Calculated properties

compound, symmetry, case, method, remark, result
AuAg, P-6m2, "Cd substituting for Au, 5.56% Cd", DFT (PBEsol), -, density of states within about 0.4 eV of the Fermi level 0.312 states/eV per atom
(001) orthorhombic Ba2SnBi2 surface, "Immm, No. 71", 15.3 Å thick film, mBEEF, doubtful: it includes the strain energy of another functional's geometry, surface energy 0.64 J/m2
In4Ga2P3Sb3, C2, "neutral P-on-In antisite (site 2 of 2), 24-atom cell", r2SCAN meta-GGA, -, mean outward shift of the defect site's first shell of neighbours -0.085 Å; largest shift of a host atom 0.239 Å
(10-10) hexagonal Mg3Y3PtPd2 surface, "P-62m, No. 189", 6.3 Å thick film, r2SCAN meta-GGA, -, surface energy 1.21 J/m2
monoclinic ordered Hf0.5Ti0.5S0.5Se1.5, "C2/m, No. 12", "sheet, 2L", r2SCAN+D3(BJ)-ATM, -, ionization energy 5.67 eV
monoclinic BeV2O6, "C2, No. 5", "Be(i)^× center, 36-atom supercell", DFT (PBEsol), -, net spin moment of the cell 2 μB
(100) tetragonal LiMgBN2 surface, "I-4m2, No. 119", 15.1 Å thick film, rMS-RPBEl, -, calculated smallest direct gap 2.954 eV
tetragonal NiCu2Al, "I4/mmm, No. 139", -, DFT (PBEsol), -, density of states within about 0.4 eV of the Fermi level 0.437 states/eV per atom; shear modulus (Hill average) 56.92 GPa; Young's modulus (Hill average) 153.5 GPa; elastic constant C11 200.4 GPa; elastic constant C12 167.4 GPa; elastic constant C13 141.1 GPa